DFT results

[r2SCAN+rVV10] CaMgGe (Pnma), (001) surface, 12.4 Å film: ionization potential (IP) = 2.63 eV